First-principles data

| crystal | space group | case | functional | strain-induced change in total energy [meV per atom] | mean biaxial stress (tension positive) [GPa] |
|---|---|---|---|---|---|
| Ga2FeMnF10 | C2/m, No. 12 | -1.5% biaxial strain in the (001) plane | MACE-MPA-0 (machine-learned potential) | 2.455 | -1.996 |